DFT results

| Formula | System | Functional | Remark | Result |
|---|---|---|---|---|
| interstitial-type O defect near the boundary of non-crystalline ZrO2 on non-crystalline Al2O3 | located 0.2 Å from interface 2 within a-Al2O3, at q = 0 bonded to 1 Al + 1 O + 2 Zr, at q = -2 bonded to 2 Al + 1 Zr | HISS | one site in one model; a metastable level in HSE06; the defect moves or rebonds away from this site; not converged with the cell's size; its depth differs with its charge; the same calculation in HSE06 missed its lab check | transition level above valence band of amorphous ZrO2 (-1/-2) 2.01 eV |
| interstitial-type O defect near the boundary of non-crystalline ZrO2 on non-crystalline SiO2 | amorphous ZrO2 layer, 0.6 Å away from interface 1, bonded to 2 oxygen when the charge is +2, and to 2 silicon and 1 zirconium when it is -2 | TASK | one site in one model; a metastable level in HSE06; includes a wider rearrangement of the stack; the defect moves or rebonds away from this site; not converged with the cell's size; its depth differs with its charge; the same calculation in HSE06 missed its lab check | transition level above valence band of amorphous ZrO2 (0/-1) 1.33 eV |